Mn_Zr point defect in suspended monolayer 1T-ZrSe2 / r2SCAN+rVV10+SOC (remark: such values missed their lab check) / transition level above valence band (0/-1) 0.36 eV / transition level below conduction band (0/-1) 0.33 eV / transition level relative to the vacuum level (0/-1) -5.48 eV / transition level above valence band (-1/-2) 0.80 eV / transition level below conduction band (-1/-2) -0.11 eV / transition level relative to the vacuum level (-1/-2) -5.03 eV
GeSi3 (P-4m2), cadmium dopant on a silicon site, ordered alloy, Wyckoff 2g, site coordination 2 Si + 2 Ge, d_avg = 2.38 Å / G0W0@r2SCAN + r2SCAN relaxation energies (remark: a charge may not be stable; not converged with the cell's size; not checked against measurements) / transition level above valence band (-1/-2) 0.84 eV
V_S–V_S (adjacent, same plane) in free-standing 1T-HfS2 monolayer / dielectric-dependent range-separated hybrid r2SCAN (remark: a shallow level, mostly set by the cell's size; depends on the cell's size; such values missed their lab check) / transition level above valence band (+2/+1) 2.05 eV / transition level below conduction band (+2/+1) 1.01 eV / transition level relative to the vacuum level (+2/+1) -5.45 eV / transition level above valence band (+1/0) 2.43 eV / transition level below conduction band (+1/0) 0.62 eV / transition level relative to the vacuum level (+1/0) -5.06 eV
low quartz (silicon dioxide), rhenium dopant on a silicon site, total magnetic moment 4 μB for q = -1 and 3 μB for q = -2, metastable configuration at q = -1 / HSE06 / transition level above valence band (-1/-2) 6.16 eV / transition level below conduction band (-1/-2) 1.66 eV